{"formula": "amorphous InGaZnO4 with 6.9 OH per nm²", "case": "surface Ga atom (bonded to 5 O; 4.3 Å below the adsorbate-free surface's top heavy atom) beside intact adsorbed SiF4, coverage 0.86 per nm²", "xc": "r2SCAN+rVV10", "remark": "one small patch, and a learned potential made the glass; the surface is metastable, as it has a lower form; a bond of the surface opens", "shortest Ga–O bond [Å]": 1.85, "longest Ga-O bond distance [Å]": 2.07}
{"formula": "bare β-Ga2O3(010)", "case": "surface Ga atom (bonded to 4 O; 1.5 Å below the surface's top heavy atom; one of 4 alike)", "xc": "r2SCAN+rVV10", "remark": "the surface is metastable, as it has a lower form", "shortest Ga–O bond [Å]": 1.81, "longest Ga-O bond distance [Å]": 1.88}